{"compound": "Ge₂NbO₆Y", "space_group": "Amm2, #38", "system": "(010)-oriented surface, slab thickness = 6.2 Å", "method": "HSE06", "mean distance to the nearest neighbour [Å]": 1.883, "distance between the film's outermost nuclei [Å]": 5.712, "shortest distance between two atoms [Å]": 1.717}